First-principles data

DFT-r2SCAN predicts that Rb2Li14Sn3O14 (Immm) has a mean atomic volume of 10.5 Å³ per atom.

DFT-r2SCAN gives Zn4Mg2Sr (I4/mmm, No. 139) a mean atomic volume of 19.9 Å³ per atom.

r2SCAN+rVV10 predicts that UCs2S2Br4 (C2/m, No. 12) has a mean atomic volume of 34.0 Å³ per atom.

DFT-r2SCAN gives Ag2CuPd (F-43m, No. 216) a mean atomic volume of 15.3 Å³ per atom.